compound & space group & case & method & P$_{min}$ (q = 0), lowest principal value of the elastic dipole tensor P$_{ij}$ (P > 0 for expansion) [eV] & second-largest principal component of the elastic dipole tensor for charge state 0 (positive if the defect expands the lattice) [eV] & largest principal value of the elastic dipole tensor in charge state 0 (positive for lattice expansion) [eV] \\
\hline
diamond-cubic Ge & #227 & interstitial H atom adjacent to an Al substitutional, lowest-energy structure taken separately for each charge & HSE06 & 4.7 & 5.0 & 7.0 \\